Simulation summary

Compound & Symmetry & Functional & Static dielectric constant \\
\hline
ZnC$_4$H$_4$Se$_4$ & C2, #5 & DFT (PBEsol) & 5.6 \\